{"formula": "AlBAs₂", "sg": "C2/m, No. 12", "xc": "rev-vdW-DF2", "mean atomic volume [Å3/atom]": 17.7}
{"formula": "WMoRuO₉", "sg": "P4mm, No. 99", "xc": "r2SCAN+rVV10", "average DOS within approximately ±0.4 eV of the Fermi level [states/eV per atom]": 0.286}
{"formula": "lanthanum hexaboride", "sg": "Pm3̄m, No. 221", "case": "[110]–[001] shear strain: +3%", "xc": "PET-OMat-S (machine-learned potential)", "min. optical phonon freq. at Γ (imag. as negative) [1/cm]": 162.3}
{"formula": "Sc₂ZrAs₂S₂", "sg": "Pmmm, No. 47", "case": "biaxially strained by -3% in the (010) plane", "xc": "rSCAN", "average DOS within approximately ±0.2 eV of the Fermi level [states/eV per atom]": 0.350}
{"formula": "LiPdGaF₆", "sg": "P3̄1c, No. 163", "case": "+2% equibiaxial strain in (0001), other strain components zero", "xc": "r2SCAN", "average nearest-neighbor distance ⟨dNN⟩ [angstrom]": 1.958, "min. Li–1NN distance [angstrom]": 2.033, "maximum first-shell Li–neighbour separation r_max [angstrom]": 2.033}
{"formula": "BaSrZr₂O₆", "sg": "Pmm2, No. 25", "case": "under uniaxial strain of -1.5% in the [010] direction, other dimensions fixed", "xc": "PBEsol", "remark": "doubtful", "hole effective mass mh* harmonically averaged over directions [m_e]": 1.334}
{"formula": "W3Mo2", "sg": "Fmmm", "case": "+2% biaxial strain in the (001) plane", "xc": "PBEsol", "a [angstrom]": 3.209, "cell length b [angstrom]": 4.538, "unit-cell parameter c [angstrom]": 21.89, "mass density [g/cm³]": 15.49, "average nearest-neighbor distance ⟨dNN⟩ [angstrom]": 2.710, "min. W–1NN distance [angstrom]": 2.711}
{"formula": "GeSi₂O₆", "sg": "C2, No. 5", "case": "[010]–[100] shear strain: +4.5%", "xc": "HSE06@PBE", "calculated smallest valence-to-conduction band gap at the same k-point [eV]": 6.787}
{"formula": "PbAg2ZrTe4", "sg": "Cmm2", "xc": "PBE", "hole effective mass mh* harmonically averaged over directions [m_e]": 0.386}
{"formula": "In₄Al₂N₄AsP", "sg": "Cm, No. 8", "case": "+3% [010] uniaxial strain", "xc": "PET-MAD-S 1.6+D3(BJ) (machine-learned potential)", "mean atomic volume [Å3/atom]": 17.2}
{"formula": "HfWV₂S₈", "sg": "P2/m, No. 10", "xc": "MACE-MPA-0 (machine-learned potential)", "formation energy [eV atom⁻¹]": -0.79}
{"formula": "CsCuTiN₂", "sg": "P4̄m2, No. 115", "xc": "PBE", "me* [m_e]": 0.65}